{"compound": "a shorted capacitor of wurtzite Al0.67Sc0.33N (0001) between Ru(0001) electrodes", "system": "8 cation planes thick, ordered alloy with zigzag chains of the rarer cation, hcp Ru strained to fit the film, abrupt single-domain model, with 2/3 N added for each outermost cation at its top interface, polarized away from the top interface, at the interface that the polarization points away from", "method": "r2SCAN+rVV10", "remark": "not checked against measurements", "areal density of N-N bonds [per nm²]": 3.6, "shortest length of N-N bonds [Å]": 1.36, "mean length of N-N bonds [Å]": 1.36}